- SnHf5N8 (F-43m, #216): PBEsol theoretical band-gap energy 0.9 eV
- ordered BiSbS1.5TeSe0.5, isolated sheet: PBE (remark: doubtful) E_vac − E_CBM 4.3 eV
- ordered Ta0.75Nb0.25C (C2/m, #12), (001) biaxial strain, ε = +2%: r2SCAN a 10.70 Å, lattice parameter b 3.222 Å, unit-cell edge length c 5.420 Å, volumetric mass density 12.34 g/cm³, average nearest-neighbor distance 2.226 Å, smallest first-neighbour distance of tantalum 2.220 Å
- B2 W0.5Mo0.5 (Pm-3m, #221), (001) biaxial strain, ε = +0.75%: PBE volume per atom 16 A^3/atom
- GeSn2SSe2 (P3m1, #156): PBEsol volume per atom 24 A^3/atom
- PtB2CrO6 (R-3): r2SCAN net magnetization 0.0 μ_B/atom
- LuZrPtAu3 (Cm, #8), under 8 GPa: r2SCAN theoretical band-gap energy 0.0 eV
- monoclinic sodium carbonate, (100) biaxial strain, ε = +3.6%: r2SCAN theoretical smallest direct gap 4.340 eV
- InGaO2 (R3m): r2SCAN density of states N(E) averaged over approximately EF ± 0.2 eV 0.106 states/eV per atom
- Ni3Cu3Sn2 (R-3m, #166), under 16 GPa: PBE volume per atom 13 A^3/atom
- InAlSb2 (P3m1): SCAN volume per atom 32 A^3/atom
- K2LiSb (Cmcm): PET-OMAD-S (machine-learned potential) volume per atom 34 A^3/atom
- ordered SnS0.75Se0.25 (Cmmm, #65), (001) biaxial strain, ε = +2.25%: PBEsol strain energy Es 7.920 meV/atom, mean in-plane stress (negative in compression) 2.289 GPa
- SrMgAgN (F-43m, #216): PBEsol lowest Γ-point phonon frequency excluding acoustic modes (imaginary reported as negative) -193.3 cm-1
- cubic sodium molybdate, under uniaxial strain of +1% in the [001] direction, other dimensions fixed: HSE06@PBE theoretical band-gap energy 6.3 eV [observed: unstrained Na2MoO4 (Fd-3m): optical gap = 4.57 eV (absorption edge from [F(R)hv]^2 plot, UV-Vis diffuse reflectance)]
- HfNbO4 (R-3m, #166): PBEsol volume per atom 10 A^3/atom
- SnSiGe2 (P-4m2): PET-OMAD-S (machine-learned potential) bulk modulus B 60 GPa
- V2TaMoO8 (Cmmm, #65), -1.5% uniaxial deformation along [100]: PBE density of states N(E) averaged over approximately EF ± 0.4 eV 0.480 states/eV per atom, spin polarization ratio near the Fermi energy 81.19 %, largest local magnetic moment (spin contribution) 1.557 μ_B, strain energy Es 3.696 meV/atom, longitudinal stress in uniaxial tension (+) or compression (−) -6.435 GPa
- InB2As3 (Fmm2, #42): SevenNet-0 (machine-learned potential) (remark: doubtful: it includes the strain energy of another functional's geometry) formation energy from the elements 0.4 eV per atom
- zinc blende indium phosphide, (001) biaxial strain, ε = +2%: Vashishta (force field) lowest Γ-point phonon frequency excluding acoustic modes (imaginary reported as negative) 304.3 cm-1
- TlGeI3 (R3m, #160), -0.8% uniaxial deformation along [0001]: GLLB-SC theoretical band-gap energy 1.5 eV
- ordered InP0.8As0.2 (R3m, #160), (0001) biaxial strain, ε = +1.5%: PBE strain energy Es 4.503 meV/atom, mean in-plane stress (negative in compression) 1.738 GPa
- InAuO (P4/mmm, #123): SevenNet-0 (machine-learned potential) (remark: doubtful: it relaxed to a cell whose proportions differ from the given one's by over 8%) volume per atom 18 A^3/atom
- Cd4S2SeTe (P3m1): AM05 (remark: doubtful: it includes the strain energy of another functional's geometry) formation energy from the elements -0.5 eV per atom
- HfW5N6 (P-31m): PBE formation energy from the elements -0.4 eV per atom
- YSc2InN4 (R-3m, #166): r2SCAN (remark: doubtful: it includes the strain energy of another functional's geometry) formation energy from the elements -1.6 eV per atom
- wurtzite AlP (P63mc), on the lattice of GaP: PBE0@PBE theoretical smallest direct gap 3.846 eV [observed: unstrained AlP (F-43m): smallest direct gap = 3.6 eV (298 K)]
- magnesium sulfide (R3m, #160): PBE theoretical band-gap energy 3.4 eV
- ordered Ga0.25Al0.75As (Pm, #6), +2.25% shear, axes [001] and [100]: PBEsol+D3(BJ) electron effective mass 0.10 mₑ
- NbCo6Ge6 (P6/mmm, #191), in the unit cell of NbRh6Ge6: PBEsol density of states N(E) averaged over approximately EF ± 0.4 eV 0.996 states/eV per atom
- Sn2SiGe3 (Cm, #8): LDA density of states N(E) averaged over approximately EF ± 0.4 eV 0.107 states/eV per atom
- ThPd2H2 (P6/mmm, #191): SevenNet-0 (machine-learned potential) (remark: doubtful: it relaxed to a cell whose proportions differ from the given one's by over 8%) volume per atom 14 A^3/atom